DFT results

Formula	Symmetry	Method	Density of states within about 0.2 eV of the Fermi level [states/eV per atom]
Rh5Al3	Cmmm, no. 65	r²SCAN	0.533